crystal; symmetry; system; method; remark; result
PuTe3; Cmcm, No. 63; -; r2SCAN+rVV10; -; "layer thickness between outermost atomic planes 9.13 Å; bulk layer spacing d 12.82 Å; minimum interatomic separation between neighbouring layers 4.30 Å"
C15 TmIr2(100) surface; -; a half layer of Ir termination above Tm; r2SCAN; -; Ir surface-atom displacement along the outward normal, referenced to the slab center -0.18 Å
Ca2LaCu6(10-10) surface; P6/mmm, No. 191; CaCu2 termination above LaCu2; r2SCAN; -; direction-averaged surface stress (tensile positive) 0.1 N/m
BN; -; Na migration by the interstitial mechanism, zinc-blende, charge +1; r2SCAN; this method missed its lab check; E_mig for diffusion in three dimensions 1.76 eV
Y2MgGe2; P4/mbm; (001) surface, ending in 2 Y over MgGe2 and, on the other side, ending in MgGe2 over 2 Y; r2SCAN; -; "average surface energy 1.73 J m⁻²; directionally averaged mean tensile surface stress f 0.3 N/m"
Ca6TaO8(110) surface; Fm-3m, No. 225; a half layer of Ca termination above 2 O; r2SCAN; -; E_surf 0.76 J m⁻²
ZnAs2; P21/c, No. 14; hydrogen interstitial, at the allowed chemical potentials that minimize its formation energy; r2SCAN with HSE06 band edges; -; "formation energy at the VBM for charge state +1 1.23 eV; formation energy at the VBM for charge state -1 2.30 eV"
AlN; -; Zn migration by the interstitial mechanism, wurtzite, charge 0; RPA+ on HSE06's orbitals; this method missed its lab check; energy barrier for diffusion within the (0 0 1) plane 0.47 eV
ScFe6Sn6(0001) surface; P6/mmm, No. 191; a half layer of Sn termination above Sn; r2SCAN; -; Fe magnetic moment (topmost sites, within atomic spheres) 2.88 Bohr magnetons
monoclinic HfO2; P21/c, No. 14; tin dopant on a hafnium site adjacent to a tungsten dopant on a hafnium site; r2SCAN; -; "ε(2+/+) − E_v 2.34 eV; ε(+/0) − E_v 2.85 eV; ε(0/2-) − E_v 3.76 eV; ε(2-/3-) − E_v 4.68 eV"
Ba4Bi2O; I4mm, No. 107; antisite oxygen on the bismuth sublattice, position 2a, x/a = 0, y/b = 0, z/c = 0.53; r2SCAN+rVV10 with HSE06 band edges; -; "no. of unpaired e⁻ (charge +1) 0.00; no. of unpaired e⁻ (charge 0) 1"
Hg2P2Se6; C2/c, No. 15; iodine dopant on a selenium site, crystallographic site 8f, atomic coordinates (0.21, 0.11, 0.16); r2SCAN+rVV10 with HSE06 band edges; further charges may be stable; "ε(+/-) − E_v 1.32 eV; E_c − ε(+/-) 0.57 eV"